We ran spin-polarised G0W0 from r2SCAN (with r2SCAN+U's spin-orbit coupling added) on LiCrGe$_2$O$_6$ (space group C2/c, no. 15) (start: r²SCAN) and found that its r2SCAN+G0W0 band gap with SOC is 4.34 eV, its CBM spin splitting (G0W0+SOC, r²SCAN starting point) is 0.20 eV and its energy of the lowest unoccupied d level above the conduction band minimum (G0W0 on r2SCAN, with SOC) is 0.00 eV.
When clinopyroxene ZnSiO3 (space group C2/c) is calculated with r²SCAN, the largest eigenvalue of κ$_{lat}$ (r2SCAN, phonon BTE, T = 300 K) is 5.98 W/(m K).
We ran HSE06 on Al2Si2O7 (space group C2/m) and found that its average volume per atom is 9.7 Å^3/atom.
We ran Eliashberg theory (on r2SCAN's linear response, with PBEsol's spin-orbit correction) on Sc4SbTe4 (space group C2/m) and found that its thermodynamic critical magnetic field at 0 K is 0 mT.
When NaSn2P2 (space group R-3m) is calculated with r2SCAN+rVV10, the average volume per atom is 23.6 Å^3/atom.
We ran r2SCANh on Sr$_3$NbO$_6$ (space group P2$_1$/c, no. 14) and found that its calculated E$_g$^dir is 0.35 eV, its crystallographic density D$_x$ is 4.95 g/cm^3 and its signed distance to the hull of all other phases (positive above) is 113 meV/atom.
We ran r²SCAN on Y$_{12}$Pd$_6$Al (space group Im$\bar{3}$, no. 204) and found that its formation enthalpy is -0.62 eV atom⁻¹.
We ran r²SCAN on YSc$_2$O$_4$ (space group Cmcm, no. 63) and found that its formation enthalpy is -3.65 eV atom⁻¹.
When NdScO$_3$ (space group P6$_3$cm, no. 185) is calculated with HSE06, on the structure from r2SCAN, the ion-clamped dielectric constant from the HSE06 hybrid functional is 3.82.
When the Ti$_3$Al$_2$ (001) surface (space group I4/mmm, no. 139) is calculated with r²SCAN, the surface formation energy is 2.08 J m-2.
We ran HSE06 on Cu2ZnGeTeS3 (space group Cm) and found that its formation enthalpy is -0.48 eV atom⁻¹.
When In$_2$Ga$_4$O$_9$ (space group P$\bar{3}$c1, no. 165) is calculated with phonons at Γ and the response to a field (r2SCAN), the ε$_{static}$ as supplied to AMSET is 14.6 and the effective polar phonon energy is 73 meV.